Computed values

Task: estimate the transition-state theory on ωB97M-V//r2SCAN+rVV10 result for (cyclopentadienyl)trimethoxohafnium adsorbed on a full inhibitor layer of acetic acid (bound by AcOH + NH2* → C2H3O2* + NH3; 4.3 per nm²), less one molecule per cell, on a-Si3N4 surface bearing 4.3 NH2 groups and 4.3 NH groups per nm² (1.16 nm² cell, gas at 10 Pa) (remark: not checked against measurements; one patch of a glass that a learned potential made; the slab has a lower form; with estimated vibrations).
Answer: log10 of the equilibrium fractional coverage by the intact molecule at 250 °C, ignoring reactions -4.4

Q: What does DFT-r2SCAN give for Hf-substituted wurtzite Al0.67Sc0.33N (cation-site fraction 6.25%) with compensating cation vacancies (cation-site fraction 2.08%) (stress-free, one quasi-random Al28Sc16Hf3N48 cell) (remark: not checked against measurements)?
A: The cell length a is 3.312 angstrom and the c is 4.970 angstrom.

Task: estimate the r2SCAN+rVV10 result for a free-standing (001) slab of tetragonal (P42/nmc) HfO2 with 6 cation layers (indexed on a 3.6 × 3.6 × 5.2 Å cell, 1×2 cell, bare) (remark: not checked against measurements; it may have no barrier to the lower form; only metastable; the k-mesh can miss a band edge).
Answer: E_ea relative to the bulk conduction-band edge (mean of both sides) 3.15 eV

Q: What does PBEsol on HSE06 geometries give for P on Ge's site next to a vacancy of Si in zinc-blende SiGe [F-43m] (an ordered alloy, charge 0, spin 1/2, about Cs symmetry, nucleus: Si with 4 Ge at 2.40 Å, 6.08 Å from the atom with the most spin) (remark: the isotropic part lacks core polarization)?
A: The isotropic part of the ²⁹Si hyperfine tensor is -13.1 MHz and the anisotropic ²⁹Si hyperfine constant b (A∥ = a + 2b) is -1.77 MHz.

Q: What does PW6B95-D3(BJ)//ωB97X-D3(BJ) give for the homogeneous gas reaction in which SiH3N(CH3)2 and SiH2Cl2 swap ligands to yield SiH3Cl and SiH2ClN(CH3)2 (remark: not checked against measurements)?
A: The enthalpy change from reactants to products at 298 K is -19.7 kJ mol⁻¹.

Q: What does DFT-PBEsol give for Co_{C} in diamond (C) (charge +1) (remark: from a small supercell, whose images affect the defect strongly)?
A: The direction-independent on-site spring constant k of cobalt is 38.8 eV/Å².

Q: What does B3LYP-D4/C-PCM with 12 explicit outer waters give for [MoCl2(OH)4]2- (solvent: water) (octahedral, triplet)?
A: The average molybdenum–chlorine bond length is 2.482 angstrom, the average Mo–OH bond length is 2.012 angstrom, the number of hydrogen bonds accepted from the solute by outer-shell water molecules is 3 and the number of H-bonds accepted by the solute from the outer waters is 10.

Task: estimate the r2SCAN+rVV10 result for the reaction Si-O + HCl → Si-Cl + H-O of one molecule with one Si-O bond in Si2N2O (amorphous) (at one 1.63 Å bond picked as typical, with the attacked Si bonded to 2 O and 2 N, and the leaving O to 2 Si at an angle of 135° to the bond) (remark: a learned potential made the glass; the molecule splits at another bond first).
Answer: theoretical Γ–Γ gap of the periodic cell in the product configuration 3.64 eV

Task: estimate the HSE06 ΔSCF on r2SCAN+rVV10 geometries result for an O atom (bonded to O and Si of the surface) of adsorbed atomic O on CH3-terminated amorphous SiO2 (4.1 Si-CH3 nm⁻²) (coverage 0.69 per nm²) (remark: not checked against measurements; one small patch, and a learned potential made the glass; at best metastable, as a reacted form is lower; a bond of the surface opens; less sure, as electrons probably drifted into a level that the hole pulls down).
Answer: O 1s CLS relative to O coordinated to 2 H in an isolated H2O molecule -1.67 eV

Q: What does DFT-r2SCAN give for interstitial O in bixbyite In2O3 [Ia-3] (charge +2, C1 symmetry, atom: the defect's O, with 2 O and 1 In as neighbours)?
A: The on-site force constant along the stiffest axis (all other atoms fixed) is 31.5 eV/Å², the on-site IFC (intermediate axis, other atoms fixed) is 20.8 eV/Å² and the lowest eigenvalue of the single-atom Hessian (all other atoms frozen) is 3.75 eV/Å².

Task: estimate the DFT-r2SCAN result for a-Ti42C17N41 (without spin, neighbours within 0.45 Å of the summed covalent radii) (remark: a learned potential made the glass).
Answer: mean C–C separation of neighbouring atoms 1.42 angstrom, mean C–N bond distance 1.35 angstrom, mean C–Ti bond distance 2.27 angstrom, mean N–Ti bond distance 2.09 angstrom and mean Ti–Ti separation of neighbouring atoms 3.11 angstrom

Q: What does LC-ωPBE give for a Si dangling bond (backed by three Si, a model of the Pb1 centre) near the interface of Si4O5N2 on a Si(001) substrate (1.0 Å into the Si from interface 2, total charge 0, reaction: Si• + H2O → Si-OH + H) (remark: one path at one site in one model; the bonds that change differ from those named; the released atom ends up bonded, not free; not checked against measurements)?
A: The reverse barrier is 0.51 eV.

Task: estimate the r2SCAN+rVV10 result for single V atom on unsupported 1H-phase MoS2 monolayer with one Mo atom removed (where it lands, in a periodic sheet of 80 atoms).
Answer: highest occupied level relative to vacuum on the atom side -5.41 eV and LUMO energy relative to the vacuum level on the atom's side -5.11 eV

Task: estimate the BEEF-vdW on rescaled rev-vdW-DF2 geometries result for one copper atom replacing a host atom in the outermost atomic plane of the stepped (211) face of rhodium (remark: the same calculation in rev-vdW-DF2 missed its lab check on pure metals).
Answer: Cu_Rh defect formation energy with chemical potentials from solid Cu and solid Rh -0.35 eV and segregation energy relative to the equivalent site 4.5 Å below the surface (negative if this site is favored) -0.71 eV

Q: What does ωB97M-V//ωB97X-D3(BJ) give for RuO⁺ formation from gas-phase RuO2 (e⁻ + RuO2 → RuO⁺ + O + 2e⁻) (remark: not checked against measurements; unsure, as CCSD(T) disagrees; a ground state's spin is unsure)?
A: The thermodynamic threshold energy at 0 K is 13.56 eV.

Task: estimate the r2SCAN + a Boltzmann size-effect model result for CaNi2P2 [I4/mmm] ((100) top surface, current along [010], single crystal with fully diffuse surfaces) (remark: not checked against measurements; its bulk resistivity comes from a calculation that missed its lab check).
Answer: resistivity at 295 K for a film thickness of 5 nm 29.7 uOhm cm, resistivity at 295 K for a film thickness of 10 nm 23.8 uOhm cm and resistivity at 295 K for a film thickness of 20 nm 20.7 uOhm cm